Simulation summary

| crystal | space group | system | functional | remark | result |
|---|---|---|---|---|---|
| 3C-SiC | F-43m | Mg on Si's site, net spin 2 μB at charge 0 and 1 μB at charge -1 | HSE06 + one-dimensional multiphonon theory | from an extrapolated curve; other routes probably dominate; such values missed their lab check badly, and real capture can be far faster | direct multiphonon hole capture cross-section at 150 K, charge state -1 9.4e-15 cm²; direct multiphonon hole capture cross-section at 450 K, charge state -1 5.1e-15 cm²; nonradiative hole capture coefficient at 300 K, direct multiphonon emission, for a centre initially in charge state -1 5e-08 cm³/s; local Arrhenius activation energy of the cross-section for capturing a hole at charge -1, near 300 K -0.01 eV |
| baddeleyite-type HfO₂ | - | defect pair of tungsten incorporated on the hafnium sublattice and tin incorporated on the hafnium sublattice, charge -1, spin 1/2, about C1 symmetry, nucleus: O with 3 Hf at 2.12 to 2.19 Å and 1 Sn at 2.33 Å, 5.57 Å from the atom with the most spin | PBEsol on HSE06 geometries | this charge is never the stable one; may be spin-contaminated | a_iso(¹⁷O) 53.9 MHz; anisotropic ¹⁷O hyperfine coupling constant b (A∥ = a + 2b) 6.38 MHz; e²qQ/h for ¹⁷O -0.82 MHz; site spin magnetisation (Voronoi-cell integration) -0.054 electrons |
| AsGa | - | diffusion of gallium-site zinc via gallium vacancies, path: the lowest for long-range travel, charge -4 | HSE | the pair may not be bound; a rival form or path lies close; the same calculation in r2SCAN missed its lab check | migration volume (positive if pressure raises the barrier) 0.0 Å3; biaxial strain sensitivity of the activation energy for migration, (001) plane, tension positive, signed minimum over orientations -54 meV/%; strain derivative of the migration barrier for biaxial strain in the (001) plane (tensile positive), maximum over orientations 83 meV/%; minimum strain derivative of the migration barrier over orientations, uniaxial stress along [110] (tensile strain positive) -31 meV/%; upper limit over orientations of the slope of hopping barrier versus tensile strain, uniaxial loading along [110] 61 meV/% |
| InF3(01-12) | - | ligand transfer F* + AlCl(CH3)2 → CH3* + AlFCl(CH3), which hands CH3 to a top In atom (originally bonded to 6 F; already with 2 CH3 in place of as many F), 1.17 nm² cell | rev-vdW-DF2//r2SCAN+rVV10 | not checked against measurements; other bonds change too | energy of reaction between the separated reactants and the separated products -0.24 eV; reaction energy before product desorption, relative to the separated reactants -2.77 eV; product desorption energy 2.53 eV |
| (OH + H)/Si(100)-(2×1) (one pair per dimer, all OH on one side of the row) | - | O atom (in a molecule with no bond to the surface; bonded to C and Si; accepting 2 H bonds from O) of intact adsorbed SiMe3(OMe), surface coverage 0.85 nm⁻² | r2SCAN ΔSCF on r2SCAN+rVV10 geometries | its lab check passed, but had no case like this; the surface is metastable, as it has a lower form | EB(O 1s) (adsorbate-free surface E_vac = 0, calibrated to one experimental line) 537.70 eV |
| GaP | - | hydrogen interstitial defect, spin state with total moment 1 μB for defect charge 0 and 0 μB for defect charge -1, metastable form of the defect at charge -1 | HISS | one charge is never the lowest (negative U); such values missed their lab check | relaxation energy in charge state 0, from the equilibrium geometry of charge state -1 0.29 eV; electron–phonon coupling strength (Huang–Rhys factor) in charge state 0, from the geometry of charge state -1 15; effective vibrational energy ħΩ of the charge 0 state along the 0/-1 configuration coordinate 19 meV; relaxation energy in charge state -1, from the equilibrium geometry of charge state 0 0.28 eV; electron–phonon coupling strength (Huang–Rhys factor) in charge state -1, from the geometry of charge state 0 14; effective vibrational energy ħΩ of the charge -1 state along the 0/-1 configuration coordinate 19 meV |
| polar orthorhombic (Pca21) HfO2 with Al on 3.12% of the cation sites, Y on 3.12% of the cation sites and compensating vacancies on 1.56% of the O sites | - | stress-free, one quasi-random Hf30AlYO63 cell, uniform polarization reversal with the polar and spacer layers swapping roles | HSE06 on r2SCAN+rVV10 geometries | another path to the same state is lower | calculated bandgap energy (at the transition state) 5.49 eV |
| glassy InGaZnO₄ | - | reaction Ga-O + H2O → Ga-OH + H-O of one molecule with one Ga-O bond, at a representative 1.84 Å Ga–O bond, with the attacked Ga coordinated by 4 O, and the leaving O by 2 Ga and 1 Zn at 118° and 122° to that bond | PBE0-D3(BJ) on r2SCAN+rVV10 geometries | a learned potential made the glass; the attacked bond doesn't fully break | calculated E_LUMO − E_HOMO at Γ for the TS cell 3.19 eV; calculated Eg(Γ) of the product cell 3.16 eV |
| product complex (PC) for the ligand exchange TaH₃(CH₃O)₂(g) + AlH₃(g) → TaH₄(CH₃O)(g) + AlH₂(CH₃O)(g) | - | in the singlet electronic state | ωB97X-D3(BJ) | - | separation of the aluminum and oxygen atoms between which the reaction forms a bond 1.85 Å; Mayer bond order of the new Al–O bond made by the reaction 0.61 |
| SiCl₂OCH₃* → CH₃O* + SiCl₂* on the Si-terminated HfSi(210) surface (b < c < a) | - | - | harmonic transition-state theory on RPBE//rev-vdW-DF2 | - | log10 of the forward rate constant in s⁻¹ at 200 °C 8.1; log10 of the forward rate constant in s⁻¹ at 300 °C 9.1; log10 of the forward rate constant in s⁻¹ at 400 °C 9.7; log10 of the reverse rate constant in s⁻¹ at 300 °C, per site at unit coverages 8.2 |
| SiHCl2 adsorbed on Si-terminated TaSi2(10-12) precovered with 7.9 CH3 per nm² | - | 1.53 nm² cell | rev-vdW-DF2 | this method missed its lab check on clean surfaces; the surface itself rearranges; the layer rearranges into a higher form than its reference, and a lower one may exist; an adsorbed state may be short-lived; the layer has a lower arrangement that the search missed | reaction energy to form it from the gases HCl, SiH₄ and H₂ -1.75 eV; shift in adsorption energy vs. the clean surface (positive if weaker) 0.71 eV |
| the gas-phase protolysis SiHCl3 + HBr → SiHBrCl2 + HCl | - | - | transition-state theory with Eckart tunneling on PW6B95-D3(BJ)//ωB97X-D3(BJ) | the same calculation in ωB97M-V missed its lab check on rates | common logarithm of the high-pressure limiting rate coefficient in cm³ molecule⁻¹ s⁻¹ at 100 °C -34.0; common logarithm of the high-pressure limiting rate coefficient in cm³ molecule⁻¹ s⁻¹ at 200 °C -29.5; common logarithm of the high-pressure limiting rate coefficient in cm³ molecule⁻¹ s⁻¹ at 300 °C -26.5; common logarithm of the high-pressure limiting rate coefficient in cm³ molecule⁻¹ s⁻¹ at 400 °C -24.4 |
| bare α-Al2O3(0001) | - | ordered monolayer of the thiol C18H38S (R-SH → RS* + H*, R = octadecyl, H* on a surface anion), 2.56 molecules per nm², 1 per cell | rev-vdW-DF2 | - | tail gauche bond count 0 per cell; average number of bonds between adsorbate and surface, Nb 1 per molecule; S_ads–Al_surf bond distance 2.20 Å |
| amorphous oxide with a metal composition of In:Ga:Zn = 2:1:3 | - | Zn atom (bonded to 4 O; 3.63 Å from the defect) at an O vacancy holding two H (charge +2; as one H on metal and a hydroxyl; the missing O was bonded to 4 In; nearest metals In at 2.2 Å, In at 2.2 Å, In at 2.5 Å, Zn at 3.0 Å and In at 3.1 Å) | LAK on r2SCAN geometries | such values missed their lab check; a learned potential made the glass; includes a lasting rearrangement of the glass | ⁶⁷Zn quadrupole coupling constant (C_Q) 16.2 MHz |
| ferroelectric LiO₃Ta | - | calcium incorporated on the tantalum sublattice | DD-RSH-CAM | this charge state isn't settled | Ca–O nearest-neighbour bond length for charge -3 2.18 Å; off-center displacement of Ca (charge state -3) 0.02 Å |
| reaction Al(CH3)2Cl* → Al(CH3)2* + Cl* on Al-terminated γ-TiAl(110) precovered with 17.5 Al per nm² | - | in-plane cell area 1.37 nm² | rev-vdW-DF2 | this method missed its lab check on clean surfaces' barriers | transition-state energy referenced to the vapor-phase reactant -0.79 eV; coverage-induced shift of the transition-state energy from its clean-surface value, both relative to the gas phase 0.31 eV |